First-principles data

r2SCAN predicts that NiNb4Ge [I422] has an E_f of -0.3 eV/atom.
r2SCAN gives the (111) surface of GaZn4Cu3Ni2 [P4/mmm] (without spin polarization) (remark: perhaps lowered by a distortion) a surface energy per unit area of 1.5 J/m^2.